MnHCO3 [P21/c] | hybrid DFT (HSE06) | maximum absolute local magnetic moment on Mn (atomic-sphere integration): 4.23 μB